First-principles data

Crystal & Space group & Theory & Remark & Result \\
\hline
Mg$_{4}$S$_{3}$O$_{5}$ & R3 & LMBJ & doubtful & hole mass (harmonic mean over directions) 3.594 m_e \\
YZnAsO & R-3m & r²SCAN & - & hole mass (harmonic mean over directions) 0.311 m_e \\
Al4GaN5 & Immm & PBEsol & - & hole mass (harmonic mean over directions) 0.670 m_e; shear modulus (Hill average) 207.3 GPa; Young's modulus (Hill average) 490.4 GPa; Poisson's ratio (Hill average) 0.183; longitudinal speed of sound in a polycrystal 10.51 km/s \\
Al$_{2}$GaSbAs$_{2}$ & P1 & LDA & - & hole mass (harmonic mean over directions) 0.183 m_e; energy of mixing from Al2GaSb3 and Al2GaAs3 in the R3 structure 14.38 meV/atom \\
ordered CuSn$_{0.5}$Si$_{0.5}$O$_{3}$ & Pmm2 & PBEsol & not the ground state & hole mass (harmonic mean over directions) 1.629 m_e; largest spin moment on one atom 0.676 μB \\
In2AlGaSe4 & C2 & r²SCAN & - & hole mass (harmonic mean over directions) 0.463 m_e; highest zone-centre vibration of the computed cell 380.5 cm⁻¹ \\
Sr$_{2}$TeI$_{2}$ & R-3m & GLLB-SC & - & hole mass (harmonic mean over directions) 0.727 m_e \\
Rb$_{2}$TaSCl$_{5}$ & I4mm & N12 & doubtful & hole mass (harmonic mean over directions) 1.877 m_e \\